DFT results

With PBEsol+DMFT at 600 K with a fixed double counting, paramagnetic, we obtain for trigonal K9Ti9SbTe17 (space group P3m1, No. 156) (double counting: fixed, kelvin: 600) a computed paramagnetic-phase band gap from dynamical mean-field theory of 0.0 eV, a correlation-induced mass enhancement calculated with DMFT of 1.80, a DMFT-calculated electronic heat capacity coefficient per f.u. of 194.5 mJ/(mol K²), a largest long-lived local moment along one axis in paramagnetic DMFT of 0.80 Bohr magnetons and a largest instantaneous local magnetic moment along one axis from DMFT of 1.68 Bohr magnetons.
With DFT-r2SCAN, we obtain for orthorhombic Sc3MgSi (space group Cmcm, No. 63) a maximum magnetic moment on an individual atom of 0.46 Bohr magnetons, a spontaneous magnetization of 0.18 T, an absolute DOS spin polarization at EF of 5 % and an E(lowest non-FM order) − E(FM) of 5 meV per magnetic atom.
With DFT-r2SCAN, we obtain for rhombohedral YSi5 (space group R-3m, No. 166) an average volume per atom of 20 Å3/atom.
With DFT-r2SCAN, we obtain for orthorhombic Lu2FeCoC2 (space group Pmmm, No. 47) an average volume per atom of 15 Å3/atom.